Computed values

PBE0-D3(BJ)/SMD//B3LYP-D4 run on aqueous Si-Ge scission with HF2⁻ as the etching species (SiHF2-GeH3 cluster for SiGe), associative attack at 1 molar etchant, with 3 more water molecules included explicitly (remark: this method missed its lab check; ωB97M-V's barriers for Ge and SiGe are far above those from measured etch rates) finished: Gibbs energy barrier at 25 °C (largest rise from the reactants or any minimum reached first) = 40.7 kJ/mol, log10 of the Eyring rate per bond in s⁻¹ (25 °C, 1 mol/L of etchant) = 5.7
PBE0-D3(BJ)/SMD//B3LYP-D4 run on cleavage of the Ga–O bond in the Ga(OH)2(H2O)–OZn(OH)(H2O)2 cluster (a model of In, Ga, Zn or Sn oxide, e.g. IGZO or ITO) by aqueous H3PO4, plus 3 explicit H2O, etchant conc. 1 M, route beginning with attachment of the incoming group to the metal (remark: this method missed its lab check; the metal has fewer neighbors than in many solids, so may react far more easily than its film; the metal may hold too few waters; ωB97M-V's barriers on metals are below measured ones; forms with a further bridge, which can be much lower, were left out) finished: Gibbs energy barrier at 25 °C (largest rise from the reactants or any minimum reached first) = 49.1 kJ/mol, log10 of the Eyring rate per bond in s⁻¹ (25 °C, 1 mol/L of etchant) = 4.2
r²SCAN-D4/SMD//B3LYP-D4 run on aqueous cleavage of the Hf-O bond of Hf(OH)3-OAl(OH)2(H2O) (a cluster model of doped or mixed HfO2) by water, extra explicit H2O: 3, medium: pure water, reaction: hydrolysis (remark: this method missed its lab check; the metal has fewer neighbors than in many solids, so may react far more easily than its film; the metal may hold too few waters; ωB97M-V's barriers on metals are below measured ones; forms with a further bridge, which can be much lower, were left out) finished: Gibbs energy barrier at 25 °C (largest rise from the reactants or any minimum reached first) = 54.0 kJ/mol, log10 of the Eyring rate per bond in s⁻¹ (25 °C, in pure water) = 3.3
DLPNO-CCSD(T)/CBS//B3LYP-D4 plus ωB97M-V/SMD solvation run on silicon–chlorine bond scission in SiH3-Cl on reaction with HF2⁻ under aqueous conditions, 3 additional explicit waters, etchant concentration 1 mol/L, associative mechanism, alternative to the lowest-energy path located (remark: this method missed its lab check; rough, as a constrained structure stands in for a saddle) finished: Gibbs energy barrier at 25 °C (largest rise from the reactants or any minimum reached first) = 28.4 kJ/mol
PBE0-D3(BJ)/SMD//B3LYP-D4 run on the aqueous cleavage of the Si-N bond of Si(NH2)3-NHSi(CH3)3 (a cluster model of SiCN) by H3PO4, 3 further explicit waters, etchant at 1 mol/L, associative path (remark: this method missed its lab check; probably overstates the barrier, as another protonated group would leave first; ωB97M-V's Si-N barriers are far below those from measured etch rates) finished: Gibbs energy barrier at 25 °C (largest rise from the reactants or any minimum reached first) = 48.8 kJ/mol, log10 of the Eyring rate per bond in s⁻¹ (25 °C, 1 mol/L of etchant) = 4.2
r²SCAN-D4/SMD//B3LYP-D4 run on the aqueous cleavage of the Si-N bond of Si(OH)3-NH2 (a cluster model of silicon nitride) by OH⁻, no further explicit waters, etchant at 1 mol/L, associative path (remark: this method missed its lab check; with so few waters the separated reactants lie too high, so the etchant seems too reactive; ωB97M-V's Si-N barriers are far below those from measured etch rates) finished: Gibbs energy barrier at 25 °C (largest rise from the reactants or any minimum reached first) = 83.6 kJ/mol, log10 of the Eyring rate per bond in s⁻¹ (25 °C, 1 mol/L of etchant) = -1.9
ωB97M-V/C-PCM//B3LYP-D4 run on aqueous cleavage of the Si-Cl bond of Si(OSiH3)3-Cl (a cluster model of SiO2 with leftover Cl) by HF, 3 extra explicit H2O, [etchant] = 1 M, direct route, no adduct (remark: this method missed its lab check) finished: Gibbs energy barrier at 25 °C (largest rise from the reactants or any minimum reached first) = 63.0 kJ/mol, log10 of the Eyring rate per bond in s⁻¹ (25 °C, 1 mol/L of etchant) = 1.8
PBE0-D3(BJ)/SMD//B3LYP-D4 run on the aqueous cleavage of the Si-Si bond of SiH3-SiH3 (a cluster model of silicon) by two HF, 3 further explicit waters, etchant at 1 mol/L, its parts already together, direct path with no adduct (remark: this method missed its lab check) finished: Gibbs energy barrier at 25 °C (largest rise from the reactants or any minimum reached first) = 119.7 kJ/mol, log10 of the Eyring rate per bond in s⁻¹ (25 °C, 1 mol/L of preassociated etchant) = -8.2